Simulation summary

## Zn$_6$SeS$_5$ (P31m)
HSE06 results
remark: doubtful: it includes the strain energy of another functional's geometry
energy relative to the composition-weighted average of ZnS and ZnSe in their P63mc forms: 3.582 meV per atom